Formula & System & Method & Remark & Intensity-weighted band center in the harmonic approximation [cm^-1] \\
\hline
α-cristobalite SiO2(101) surface with 4.9 single silanol groups per nm² & band of the Si-O stretch of OH bonded to Si (mixed with the motion of the slab's own bonds; 2 modes per cell) at the reacting site after the step Hf-O-H* + SiCl4 → Hf-O-SiCl3* + HCl (earlier: HfCl4 binds at O-H and loses Cl as HCl, then H2O replaces the grafted group's Cl with OH, releasing HCl (three times)), 1.6 nm² per periodic cell & rev-vdW-DF2 & such values missed their lab check in r2SCAN+rVV10; the product may have lower forms & 927 \\